Simulation summary

Within GGA-PBEsol, AlGaAsSb (space group R3m) is found to have a lowest optical phonon at the zone centre (negative if imaginary) of 49.46 cm⁻¹, a mean lattice thermal conductivity at 300 K of 22.70 W/(m K), a lattice thermal conductivity across the c axis at 300 K of 22.67 W/(m K), a lattice thermal conductivity along the c axis at 300 K of 22.78 W/(m K) and a mean lattice thermal conductivity at 300 K with a single isotope of each element of 23.08 W/(m K).

Within GGA-PBEsol, CdSr2AsSb (space group #36) ((010) in-plane biaxial strain of +1%) is found to have a lowest optical phonon at the zone centre (negative if imaginary) of 49.30 cm⁻¹.

AlMo3 (space group #63) was studied in SevenNet-l3i5 (machine-learned potential), where its lowest optical phonon at the zone centre (negative if imaginary) equals 95.97 cm⁻¹.

Within GGA-PBEsol, Co2CeP2 (space group #139) is found to have a lowest optical phonon at the zone centre (negative if imaginary) of 162.1 cm⁻¹.